Simulation summary

- Zn₃Te₂I₂ in No. 26: r²SCAN+D4 closest approach in energy of the top valence band to the next lower band around the VBM 0.14 eV, lowest hole effective mass in any crystal direction 0.23 m_e, splitting between the top two valence bands at the VBM 0.22 eV, mean in-plane effective mass of holes mh* 0.38 m_e, energy of the lowest opposite-spin conduction state above the conduction band minimum 0.00 eV, depth of the highest opposite-spin valence state below the valence band maximum 0.00 eV
- GaGeS in No. 166: r²SCAN+D4 closest approach in energy of the top valence band to the next lower band around the VBM 0.00 eV, lowest hole effective mass in any crystal direction 0.26 m_e, splitting between the top two valence bands at the VBM 0.00 eV, mean in-plane effective mass of holes mh* 0.26 m_e
- dysprosium chromite in No. 62: r²SCAN+U closest approach in energy of the top valence band to the next lower band around the VBM 0.00 eV, lowest hole effective mass in any crystal direction 3.27 m_e, hole effective mass in the heaviest direction 4.20 m_e, splitting between the top two valence bands at the VBM 0.00 eV, energy of the lowest opposite-spin conduction state above the conduction band minimum 0.00 eV, depth of the highest opposite-spin valence state below the valence band maximum 0.00 eV
- silver mercury iodide in No. 82: r²SCAN+D4 closest approach in energy of the top valence band to the next lower band around the VBM 0.00 eV, lowest hole effective mass in any crystal direction 0.94 m_e, hole effective mass in the heaviest direction 0.96 m_e, splitting between the top two valence bands at the VBM 0.00 eV
- Zn₂Ge₂AsP₃ in No. 42: r²SCAN+D4 closest approach in energy of the top valence band to the next lower band around the VBM 0.13 eV, lowest hole effective mass in any crystal direction 0.11 m_e, hole effective mass in the heaviest direction 3.53 m_e, splitting between the top two valence bands at the VBM 0.17 eV, averaged effective mass of the heavier carrier type (electron or hole) 0.25 m_e, electron–hole directional contrast 15.3
- Ga₆P₅SCl in No. 31: r²SCAN+D4 closest approach in energy of the top valence band to the next lower band around the VBM 0.08 eV, lowest hole effective mass in any crystal direction 0.16 m_e, splitting between the top two valence bands at the VBM 0.10 eV, mean in-plane effective mass of holes mh* 0.24 m_e, energy of the lowest opposite-spin conduction state above the conduction band minimum 0.00 eV, depth of the highest opposite-spin valence state below the valence band maximum 0.00 eV
- TlMnIO6 in P312: r²SCAN+U closest approach in energy of the top valence band to the next lower band around the VBM 0.32 eV, lowest hole effective mass in any crystal direction 0.34 m_e, hole effective mass in the heaviest direction 1.51 m_e, splitting between the top two valence bands at the VBM 0.44 eV
- HgCr2O4 in Fd-3m: r²SCAN+U closest approach in energy of the top valence band to the next lower band around the VBM 0.00 eV, lowest hole effective mass in any crystal direction 5.48 m_e, hole effective mass in the heaviest direction 5.48 m_e, splitting between the top two valence bands at the VBM 0.12 eV, energy of the lowest opposite-spin conduction state above the conduction band minimum 0.41 eV, depth of the highest opposite-spin valence state below the valence band maximum 0.90 eV
- BC6N in P2221: r²SCAN+D4 closest approach in energy of the top valence band to the next lower band around the VBM 0.02 eV, lowest hole effective mass in any crystal direction 0.40 m_e, hole effective mass in the heaviest direction 0.58 m_e, splitting between the top two valence bands at the VBM 0.05 eV
- LuHS in No. 129: r²SCAN+D4 closest approach in energy of the top valence band to the next lower band around the VBM 0.63 eV, lowest hole effective mass in any crystal direction 0.35 m_e, hole effective mass in the heaviest direction 2.26 m_e, splitting between the top two valence bands at the VBM 0.72 eV
- copper iodide in No. 156: r²SCAN+D4 closest approach in energy of the top valence band to the next lower band around the VBM 0.00 eV, lowest hole effective mass in any crystal direction 1.98 m_e, hole effective mass in the heaviest direction 4.81 m_e, splitting between the top two valence bands at the VBM 0.00 eV, largest effective mass of either carrier type along any direction 4.81 m_e, greater of the density-of-states masses mde and mdh 3.64 m_e; vs expt.: CuI (F-43m): hole mass 1.4 m_e (from emission band temperature shift, exciton-electron collision emission)
- ZrIrBi in No. 216: r²SCAN+D4 closest approach in energy of the top valence band to the next lower band around the VBM 0.00 eV, lowest hole effective mass in any crystal direction 0.55 m_e, hole effective mass in the heaviest direction 0.55 m_e, splitting between the top two valence bands at the VBM 0.00 eV
- WMo2Se6 in P3m1: r²SCAN+D4 closest approach in energy of the top valence band to the next lower band around the VBM 0.09 eV, lowest hole effective mass in any crystal direction 0.87 m_e, hole effective mass in the heaviest direction 2.01 m_e, splitting between the top two valence bands at the VBM 0.39 eV, avg. intralayer electron eff. mass 0.68 m_e
- CdSb₂Br₂ in No. 164: r²SCAN+D4 closest approach in energy of the top valence band to the next lower band around the VBM 0.00 eV, lowest hole effective mass in any crystal direction 0.25 m_e, splitting between the top two valence bands at the VBM 0.00 eV, mean in-plane effective mass of holes mh* 0.25 m_e
- bismuth chloride in No. 167: r²SCAN+D4 closest approach in energy of the top valence band to the next lower band around the VBM 1.08 eV, lowest hole effective mass in any crystal direction 0.44 m_e, hole effective mass in the heaviest direction 0.45 m_e, splitting between the top two valence bands at the VBM 1.21 eV, averaged effective mass of the heavier carrier type (electron or hole) 0.57 m_e, heavier-to-lighter carrier mean effective mass ratio 1.27
- AlSi₃C₃N in No. 20: r²SCAN+D4 closest approach in energy of the top valence band to the next lower band around the VBM 0.01 eV, lowest hole effective mass in any crystal direction 0.67 m_e, hole effective mass in the heaviest direction 1.03 m_e, splitting between the top two valence bands at the VBM 0.06 eV